{"compound": "monoclinic Ti2TaMo6", "space_group": "C2/m", "system": "(001) surface, 8.2 Å thick", "method": "DFT (PBEsol)", "density of states within about 0.2 eV of the Fermi level [states/eV per atom]": 1.037}
{"compound": "Ca3Co4Ga2", "space_group": "C2/m", "method": "r2SCAN+SOC", "density of states within about 0.2 eV of the Fermi level [states/eV per atom]": 0.389, "largest spin moment on one atom [μB]": 1.409, "largest orbital moment on one atom, in size [μB]": 0.060}
{"compound": "tetragonal CoPtCu", "space_group": "I4mm", "method": "PBEsol+SOC", "density of states within about 0.2 eV of the Fermi level [states/eV per atom]": 0.948, "largest spin moment on one atom [μB]": 1.742, "largest orbital moment on one atom, in size [μB]": 0.067}
{"compound": "orthorhombic AgCu2Al", "space_group": "Pmmn", "system": "(100) surface, 6.4 Å thick", "method": "r2SCAN+rVV10", "remark": "doubtful", "density of states within about 0.2 eV of the Fermi level [states/eV per atom]": 0.421}
{"compound": "Ta3Mn", "space_group": "P4/mmm", "system": "(110) surface, 4.4 Å film", "method": "HSE06 hybrid DFT", "density of states within about 0.2 eV of the Fermi level [states/eV per atom]": 0.644}
{"compound": "orthorhombic ScCuB", "space_group": "Cmcm", "system": "(100) surface, 6.8 Å thick", "method": "DFT (PBEsol)", "density of states within about 0.2 eV of the Fermi level [states/eV per atom]": 0.679}
{"compound": "cubic Pd2ZnIn", "space_group": "Fm-3m", "system": "(110) surface, 6.7 Å thick", "method": "DFT-LDA", "density of states within about 0.2 eV of the Fermi level [states/eV per atom]": 0.380}
{"compound": "orthorhombic CoSi (cobalt monosilicide)", "space_group": "Pnma", "system": "(100) surface, 5.3 Å thick", "method": "HSE06 hybrid DFT", "density of states within about 0.2 eV of the Fermi level [states/eV per atom]": 0.222, "spin polarisation near the Fermi level [%]": 35.12, "largest spin moment on one atom [μB]": 1.549}
{"compound": "hexagonal ZrIrAs", "space_group": "P-62m", "system": "(10-10) surface, 11.4 Å thick", "method": "DFT (PBEsol)", "density of states within about 0.2 eV of the Fermi level [states/eV per atom]": 0.460}
{"compound": "orthorhombic NiBiTe", "space_group": "Pmn2_1", "method": "HSE06 hybrid DFT", "density of states within about 0.2 eV of the Fermi level [states/eV per atom]": 0.487}
{"compound": "V3Cr", "space_group": "Immm", "system": "(010) surface, 4.1 Å film", "method": "r2SCAN meta-GGA", "density of states within about 0.2 eV of the Fermi level [states/eV per atom]": 1.502}
{"compound": "tetragonal YRu2GeSi", "space_group": "I4mm", "method": "optB88-vdW", "density of states within about 0.2 eV of the Fermi level [states/eV per atom]": 0.500}
{"compound": "MgTi2Mo", "system": "(110) surface slab, ~9 Å thick, indexed on the ordered crystal's axes, outermost Mg replaced by Ca", "method": "MGGAC", "density of states within about 0.2 eV of the Fermi level [states/eV per atom]": 1.141}
{"compound": "orthorhombic CaAuZn3", "space_group": "Cmcm", "system": "(110) surface, 5.1 Å thick", "method": "vdW-DF3-opt2", "remark": "doubtful", "density of states within about 0.2 eV of the Fermi level [states/eV per atom]": 0.460}
{"compound": "orthorhombic Ca2Pt2Cd", "space_group": "Immm", "system": "(010) surface, 11.6 Å thick", "method": "r2SCAN meta-GGA", "density of states within about 0.2 eV of the Fermi level [states/eV per atom]": 0.346}
{"compound": "Sc4FeTe", "space_group": "C2/c", "system": "(001) surface, 10.1 Å film", "method": "optPBE-vdW", "density of states within about 0.2 eV of the Fermi level [states/eV per atom]": 1.069}